Simulation summary

the study of a defect (r²SCAN, against HSE06's band edges) gives tin replacing molybdenum in orthorhombic ordered W0.5Mo0.5O3 [Amm2] a defect formation energy E_f (EF at midgap, most favorable chemical potentials) of 3.69 eV. DFT (r2SCAN) predicts that marcasite-type OsTe2 has a bulk modulus B of 130 GPa.